First-principles data

With HSE06+BSE, we obtain for dilithium peroxide [C2/m] (at 3 GPa) a binding energy of the lowest Q = 0 exciton of 2.791 eV and an E_opt (first bright exciton) of 4.410 eV. With HSE06+BSE, we obtain for Rb2PbF2Cl2 [I4/mmm] (at the lattice parameters of Cs2PbF2Cl2) a binding energy of the lowest Q = 0 exciton of 0.918 eV, an E_opt (first bright exciton) of 3.711 eV and a refractive index at λ = 589 nm from the Bethe–Salpeter equation of 1.861.